Simulation summary

| compound | space group | case | theory | result | measured |
|---|---|---|---|---|---|
| monoclinic LiAlSi₂O₆ | C2/c | - | r2SCAN | compression modulus 147 GPa | bulk modulus = 144 GPa (spodumene HT-C2/c) |
| SrB₃C₃ clathrate | - | (221) facet | r2SCAN | surface energy σ 1.18 J m⁻² | - |
| B1 holmium monosulfide | - | (100) facet | r2SCAN | surface energy σ 0.67 J m⁻² | - |
| triclinic Mg₈InTe₆Se₃ | P1 | - | HSEsol | calculated lowest direct bandgap 1.20 eV; calculated band-gap energy (incl. SOC) 0.90 eV; density 3.94 g/cc; energy above the lowest-energy combination of other phases 72 meV per atom | - |
| triclinic Cs₃Ga₂SiAsTe₅ | P-1 | - | r2SCAN+rVV10 | formation energy per atom -0.75 eV per atom | - |
| Li3Ti3Mo4Si4N16 | P-3m1 | - | r2SCAN | formation energy per atom -1.14 eV per atom | - |
| hexagonal Ag₃Sb | P6₃/mmc | - | PBEsol | compression modulus 100 GPa | - |
| orthorhombic K₂SeS₄ | P2₁2₁2₁ | - | HSE06+D3 | V/N 26.2 Å³ per atom | - |
| cubic CsNaO | P2₁3 | - | PBEsol | density 4.49 g/cc; energy above the lowest-energy combination of other phases 27 meV per atom | - |
| monoclinic NaLiMgSiTe₄ | Pc | - | HSE06 | calculated lowest direct bandgap 2.78 eV; calculated band-gap energy (incl. SOC) 2.45 eV; density 3.75 g/cc; energy above the lowest-energy combination of other phases 14 meV per atom | - |
| trigonal InSnAsO₆ | P-31c | - | r2SCAN+rVV10 | shear modulus 90 GPa; Young's modulus E 231 GPa | - |
| monoclinic Si(SO₄)₂ | P2₁/c | - | HSE06 | formation energy per atom -1.55 eV per atom | - |
| AgCu2NbTe4 | P-42m | (001) surface | r2SCAN | surface energy σ 0.35 J m⁻² | - |
| Ba3PbN | Pm-3m | (221) surface | r2SCAN | vacuum work function 2.37 eV | - |
| MnSn4O4(PO4)5 | P1 | - | r2SCAN+rVV10 | density 3.84 g/cc; energy above the lowest-energy combination of other phases 76 meV per atom; cohesive energy of the solid 5.09 eV per atom | - |
| orthorhombic Sr₂MgHfO₅ | Ima2 | - | r2SCAN | V/N 14.6 Å³ per atom | - |
| trigonal Ta₃V₁₄S₃₂ | P3m1 | - | r2SCAN | V/N 18.6 Å³ per atom | - |
| YMnB2 | Pnma | elements: metals | r2SCAN | energy cost of the most favourable interchange of two atoms of different species 3.29 eV | - |
| NiAs-type magnesium selenide | - | - | a fit to the RPA's screening (on r2SCAN's bands) | inverse range of the dielectric screening 1.23 Å⁻¹ | - |
| tetragonal MgTiPt₂Sb₂ | I-42d | - | r2SCAN+rVV10 | V/N 20.1 Å³ per atom | - |
| Zn4Be3H4Te5 | C2 | - | G0W0 with spin-orbit coupling | calculated band-gap energy 3.33 eV | - |
| trigonal TlScTeO₆ | P321 | - | HSE06 | calculated band-gap energy 2.98 eV | - |
| tetragonal LiHfCu₂ | I-42m | - | PBEsol | density 8.75 g/cc; energy above the lowest-energy combination of other phases 104 meV per atom; DOS at the Fermi level 0.52 per eV per atom | - |
| tetragonal SrScIr | P4/nmm | (001) facet | r2SCAN | surface energy σ 0.33 J m⁻² | - |
| monoclinic AgInHfS₄ | P2/m | - | r2SCAN+rVV10 | V/N 21.9 Å³ per atom | - |
| tetragonal NaSc₅Ir₄Au₂ | P4/mmm | - | r2SCAN | density 11.02 g/cc; energy above the lowest-energy combination of other phases 15 meV per atom; cohesive energy of the solid 5.66 eV per atom; DOS at the Fermi level 0.23 per eV per atom | - |
| orthorhombic ScFeCo | Imma | - | r2SCAN | root-mean-square band velocity at EF 4.08 10⁵ m/s; plasma frequency ωp along a 3.68 eV; ωp,b 4.20 eV; unscreened plasma frequency along c 3.69 eV | - |
| tetragonal Pd₂Al | I4/mmm | (107) facet | r2SCAN | vacuum work function 4.60 eV | - |
| trigonal Tl₃₁In(P₂O₇)₈ | P3 | - | r2SCAN | density 7.44 g/cc; energy above the lowest-energy combination of other phases 18 meV per atom; cohesive energy of the solid 4.48 eV per atom | - |
| hexagonal InW₂N₃ | P-6m2 | - | r2SCAN+rVV10 | V/N 11.8 Å³ per atom | - |
| tetragonal Ba₄Pm₂Cu₅TaO₁₄ | P4/mbm | (101) facet | r2SCAN | surface energy σ 1.27 J m⁻² | - |
| rhombohedral Sc₃V₆C₈ | R-3c | - | r2SCAN | V/N 10.9 Å³ per atom | - |